Simulation summary

amorphous 1:1:2 indium-gallium-zinc oxide, O atom (bonded to 1 In and 2 Ga; 2.63 Å from the defect) at an O vacancy with one H 2.1 Å away (charge -1; as H on metal; the missing O was bonded to 2 Ga and 1 Zn; the metals nearest to the vacant site are Ga at 1.4 Å, Ga at 1.4 Å, Zn at 2.1 Å, In at 3.1 Å and Zn at 3.1 Å)
functional: r2SCAN
remark: such values missed their lab check; a learned potential made the glass; metals trap two of the electrons, and in HSE06 such forms are almost never as stable as charge +1
¹⁷O quadrupole coupling C_Q (eQV_zz/h): 5.87 MHz
asymmetry parameter η of the electric field gradient tensor: 0.20

cubic diamond (carbon), $\mathrm{Ni_{C}}$, charge +1, spin 1/2, about C2v symmetry, nucleus: C with 4 C at 1.52 to 1.55 Å, 3.91 Å from the atom with the most spin, mean of 2 alike
functional: DD-PBE0 on HSE06 geometries
isotropic ¹³C hyperfine coupling constant: 22.9 MHz
axial component b of the carbon-13 hyperfine tensor (A∥ = a + 2b): 4.01 MHz
N↑ − N↓ in the atom's Voronoi cell: 0.029 electrons